Computed values

At the r2SCAN+rVV10 level, the reaction N-H* + Ru(PhEt)(Et-chd) → N-Ru(PhEt)(Et-chd·H)* (Ru(PhEt)(Et-chd) = (1-ethyl-1,4-cyclohexadiene)(ethylbenzene)ruthenium) on amorphous Si$_3$N$_4$ with 4.3×10¹⁴ cm⁻² NH$_2$ and 4.3×10¹⁴ cm⁻² NH (1.16 nm² cell) (remark: not checked against measurements; its edge-sharing tetrahedra may be unusually reactive; one patch of a glass that a learned potential made; the path runs on past a lower product; the slab has a lower form) shows a reaction energy from the separated reactants to the adsorbed products of 0.70 eV.
At the GGA-PBEsol level, P segregant at the Ta-terminated Mo(110)/WC-type TaN(0001) coincidence interface (one solute atom per 1.05 nm², matched at 15:14 surface cells, rotated by 0.4°, TaN strained by 1.4% and -0.7%) (remark: the same calculation in r2SCAN missed its lab check; an idealized interface, with no sites tried inside the TaN) shows a Rice-Wang change in work of separation per solute atom, solute on the Mo fracture surface (negative if embrittling) of -1.49 eV.
At the RPBE level, Ti(0001) with adsorbed H$_2$ and no other surface species or termination layer (coverage 0.84 per nm², reacted: split into 2 × H (on Ti), 1 H-H bond opened) (remark: the same calculation in r2SCAN+rVV10 missed its lab check; the slab's magnetism is unchecked; other products may be lower) shows an energy of reactive adsorption from the gas phase, negative for exothermic adsorption of -1.79 eV.
According to HSE06 ΔSCF on r2SCAN+rVV10 geometries, an F atom (in HF, which has no bond to the surface; bonded to H; accepting 2 H bonds from O, donating an H bond to O) of reacted F2 (split into F (on O) and HF (with H from the slab, with no bond to the surface)) on hydroxylated α-Al$_2$O$_3$(0001) surface with 15.3 bridging OH groups per nm² (coverage 0.73 per nm²) (remark: not checked against measurements; other products may be lower) has a ΔBE(F 1s) vs. F bonded to F in F$_2$(g) of -7.08 eV.